crystal, functional, remark, result, measured
"SnTe(111) deposited on Si(111), lattice match 3", r2SCAN+rVV10 with HSE06 band edges, -, valence-band offset (film minus the substrate) 0.750 eV; conduction-band offset (film minus the substrate) -0.111 eV, "the interface of Si with SnTe: valence band offset = 0.1 eV (SnTe's edge is the higher, film, 80 to 180 K, thin Te layer at interface, p-type Si (100) substrate, I-V activation energy)"
K2Se3(110) deposited on PoO2(111), r2SCAN+rVV10 with HSE06 band edges, -, valence-band offset (film minus the substrate) 1.27 eV, -
HfSe2(0001) deposited on BAs(110), r2SCAN+rVV10 with HSE06 band edges, -, valence-band offset (film minus the substrate) -0.573 eV; conduction-band offset (film minus the substrate) -1.33 eV, -
cubic CdS(110) deposited on HgCdTe2(100) [zincblende (110)], r2SCAN+rVV10 with HSE06 band edges, -, valence-band offset (film minus the substrate) -1.01 eV; conduction-band offset (film minus the substrate) 0.670 eV, -
Mg2Sn(111) deposited on MoSe2(0001), r2SCAN+rVV10 with HSE06 band edges, -, valence-band offset (film minus the substrate) 1.13 eV; conduction-band offset (film minus the substrate) -0.229 eV, -
LiZnP(110) deposited on Bi2OS2(001), r2SCAN+rVV10 with HSE06 band edges, -, valence-band offset (film minus the substrate) 0.864 eV; conduction-band offset (film minus the substrate) 1.78 eV, -
LaCuOSe(100) deposited on Ba2CaWO6(110), r2SCAN+rVV10 with HSE06 band edges, -, valence-band offset (film minus the substrate) 2.50 eV; conduction-band offset (film minus the substrate) 0.878 eV, -
R-3m NaInS2(10-14) on F-43m BAs(110), r2SCAN+rVV10 with HSE06 band edges, -, valence-band offset (film minus the substrate) -1.63 eV; conduction-band offset (film minus the substrate) -0.580 eV, -
"FeSi(110) deposited on Cu2ZnSiTe4(110), lattice match 2", r2SCAN+rVV10 with HSE06 band edges, -, valence-band offset (film minus the substrate) -0.524 eV; conduction-band offset (film minus the substrate) 0.0537 eV, -
Ca3Ti2O7(100) deposited on BiGaO3(001), r2SCAN+rVV10 with HSE06 band edges, -, valence-band offset (film minus the substrate) -1.27 eV; conduction-band offset (film minus the substrate) -0.175 eV, -
BiOI(001) deposited on cubic BN(100), r2SCAN+rVV10 with HSE06 band edges, -, valence-band offset (film minus the substrate) -0.737 eV; conduction-band offset (film minus the substrate) -4.52 eV, -
ZnAl2S4(100) deposited on rhombohedral Al2O3(01-12), r2SCAN+rVV10 with HSE06 band edges, -, valence-band offset (film minus the substrate) 2.32 eV; conduction-band offset (film minus the substrate) -2.47 eV, -
Fd-3m Gd2Ti2O7(100) on C2/c BiVO4(010), r2SCAN+rVV10 with HSE06 band edges, 4f levels left out, valence-band offset (film minus the substrate) -1.45 eV; conduction-band offset (film minus the substrate) -0.0955 eV, -
"R-3m NaInSe2(10-14) on Imma Zn2SnO4(100) [spinel (110)], fit 2", r2SCAN+rVV10 with HSE06 band edges, -, valence-band offset (film minus the substrate) 2.09 eV; conduction-band offset (film minus the substrate) 1.05 eV, -
R-3m KSmS2(10-14) on Pnnm In4Te3(010), r2SCAN+rVV10 with HSE06 band edges, 4f levels left out, valence-band offset (film minus the substrate) -1.94 eV; conduction-band offset (film minus the substrate) 0.684 eV, -
P63/mmc WSe2(0001) on P4/nmm PrSF(001), r2SCAN+rVV10 with HSE06 band edges, 4f levels left out, valence-band offset (film minus the substrate) 1.75 eV; conduction-band offset (film minus the substrate) 1.09 eV, -
CdAs2O6(10-12) deposited on SnO2(100), r2SCAN+rVV10 with HSE06 band edges, -, valence-band offset (film minus the substrate) 0.299 eV; conduction-band offset (film minus the substrate) 1.67 eV, -
Ba2ZrS4(001) deposited on Ge(111), r2SCAN+rVV10 with HSE06 band edges, -, valence-band offset (film minus the substrate) -1.93 eV; conduction-band offset (film minus the substrate) -1.24 eV, -
ε-GaSe(0001) deposited on hexagonal MoS2(0001), r2SCAN+rVV10 with HSE06 band edges, -, valence-band offset (film minus the substrate) 0.287 eV; conduction-band offset (film minus the substrate) 0.622 eV, -
SiO2(101) [P43212] deposited on NaI(110), r2SCAN+rVV10 with HSE06 band edges, -, valence-band offset (film minus the substrate) -2.02 eV; conduction-band offset (film minus the substrate) 1.10 eV, -
"SrBi2Ta2O9(100) deposited on HfSe3(001), lattice match 2", r2SCAN+rVV10 with HSE06 band edges, -, valence-band offset (film minus the substrate) -2.38 eV; conduction-band offset (film minus the substrate) 0.529 eV, -
SiGe(110) deposited on ZnSiAs2(110), r2SCAN+rVV10 with HSE06 band edges, -, valence-band offset (film minus the substrate) 0.540 eV; conduction-band offset (film minus the substrate) -0.146 eV, -
ScNbO4(010) deposited on RuGe(100), r2SCAN+rVV10 with HSE06 band edges, -, valence-band offset (film minus the substrate) -3.26 eV; conduction-band offset (film minus the substrate) 1.33 eV, -
HgCdO2(11-1) deposited on LaCuO2(01-12), r2SCAN+rVV10 with HSE06 band edges, -, valence-band offset (film minus the substrate) -0.648 eV; conduction-band offset (film minus the substrate) -2.61 eV, -